Computed values

VGaO₄ (Cmcm, No. 63) was studied in TASK, where its harmonic average of the effective mass of holes over crystal directions equals 1.847 m_0. ScRhCu4 (F-43m) was studied in SCAN, where its E_f equals -0.31 eV per atom. Within DFT-HSE06, ordered Rb₀.₇₅Li₀.₂₅I₂ (Cm, No. 8) (remark: doubtful) is found to have a harmonic average of the effective mass of holes over crystal directions of 0.496 m_0. Within DFT-PBEsol, ZnCoSc (Imma, No. 74) is found to have a lattice parameter a of 4.985 angstrom, a unit-cell parameter b of 5.113 angstrom, a unit cell dimension c of 6.720 angstrom, a ρ_calc of 6.564 g/cm3 and a mean nearest-neighbor separation of 2.551 angstrom. PbSrS₂ (P4/mmm, No. 123) was studied in DFT (LDA), where its V/N equals 25.4 A^3/atom. Within DFT (LDA), La2AgAuO6 (Pm) is found to have a ΔH_mix relative to LaAuO₃ (Ama2) and LaAgO₃ (Ama2) of -2.648 meV/atom. Lu₂MgSiO₆ (R3̄, No. 148) was studied in DFT-HSE06 (remark: doubtful), where its harmonic average of the effective mass of holes over crystal directions equals 0.938 m_0. Within PET-OMat-S+D3(BJ) (machine-learned potential), GaIn4BAs6 (Cm) is found to have a bulk modulus K of 61 GPa. Within DFT-HSE06, CuLa₂O₂ (I4/mmm, No. 139) (remark: without LO-TO splitting) is found to have a highest phonon wavenumber at q = 0 (without LO–TO splitting) of 426 1/cm. ordered In₀.₄Al₀.₆N (R3m, No. 160) (+1% biaxial strain in the (0001) plane) was studied in DFT-r2SCAN, where its strain perpendicular to the (0001) plane equals -0.457 %. SrGaBS4 (P4/nbm) was studied in DFT-PBEsol, where its theoretical band gap equals 2.34 eV. Within MACE-MPA-0 (machine-learned potential), Zn₂Ba₃As₄ (C2/m, No. 12) is found to have an E_f of -0.85 eV per atom.